Computed values

ThZnAsN (R-3m) / r2SCAN+rVV10 / net magnetic moment μ 0.0 μ_B/atom
Sm3Ni3Sb4 (I-43d) / HSE06 (remark: 4f levels left out) / theoretical band gap 0.0 eV
ordered In0.25Al0.75P (P6_3mc) / HSE06 / theoretical band gap 2.3 eV
RaSr2Ge2Si2Se (I4cm) / r2SCAN+rVV10 / bulk modulus B 40 GPa